Calculated properties

RbAg3Nb4O12 (space group C2/m)
functional: HSE06
calculated smallest valence-to-conduction band separation at the same k-point: 3.34 eV

LiBeBN2 (space group Pmma)
functional: r²SCAN+rVV10
cell volume per atom: 8.4 A^3/atom